MS1 gives Pt8Cu (#139) (remark: doubtful: it includes the strain energy of another functional's geometry) a formation energy per atom of -0.06 eV/atom.

r²SCAN predicts that Ba2SrPd (Immm) has a formation energy per atom of -0.37 eV/atom.

r²SCAN predicts that Rh3BSn (#140) has a formation energy per atom of -0.45 eV/atom.

SevenNet-0 (machine-learned potential) predicts that Zn2HfGeO6 (R3) has a formation energy per atom of -2.08 eV/atom.

LDA predicts that Nb4B7C (#187) (remark: doubtful: it includes the strain energy of another functional's geometry) has a formation energy per atom of -0.52 eV/atom.

vdW-DF3-opt2 predicts that ordered Cs0.5K0.5HBr2 (#97) has a formation energy per atom of -1.23 eV/atom.

vdW-DF3-opt2 predicts that MgCd3Ga5 (#42) has a formation energy per atom of 0.00 eV/atom.

PBEsol predicts that TiMo8 (I4/mmm) has a formation energy per atom of -0.09 eV/atom.

PET-OMAD-S (machine-learned potential) gives BaInP (P4/nmm) a formation energy per atom of -0.65 eV/atom.

HSE06 predicts that RbHg2InTe4 (I222) has a formation energy per atom of -0.54 eV/atom.

LAK gives BeAg2SiSe4 (#82) a formation energy per atom of -0.48 eV/atom.

r²SCAN predicts that Nb2V3Al (#166) has a formation energy per atom of -0.16 eV/atom.

HSE06 predicts that TaNbPd (P4/nmm) (remark: doubtful: it includes the strain energy of another functional's geometry) has a formation energy per atom of -0.35 eV/atom.

MACE-MPA-0 (machine-learned potential) gives CoPd2Ni5 (#160) a formation energy per atom of 0.08 eV/atom.

HSE06 predicts that Sc4IrCu2In (#166) (remark: doubtful: it includes the strain energy of another functional's geometry) has a formation energy per atom of -0.61 eV/atom.

r²SCAN predicts that Sn3Si4C3 (Cm) has a formation energy per atom of 0.37 eV/atom.